DFT results

## anatase HfO2 [I41/amd]
LDA results
remark: doubtful: it includes the strain energy of another functional's geometry
relative total energy (P21/c phase taken as zero): 67.57 meV/atom

## cubic zirconia
PBE results
remark: doubtful: it includes the strain energy of another functional's geometry
relative total energy (P21/c phase taken as zero): 70.04 meV/atom